crystal  symmetry  theory  result
MoTaMnO6  No. 102  HSE06  max abs(m) in Mn atomic spheres 4.11 μB; max abs(m) in Mo atomic spheres 0.55 μB
PbFe2Cl8  C2/m  HSE06  computed band-gap energy 3.29 eV
Pd12CrTe3  No. 123  r2SCAN  cell volume per atom 16.3 Å^3/atom
SnPt4Pd4  No. 139  r2SCAN  compression modulus 215 GPa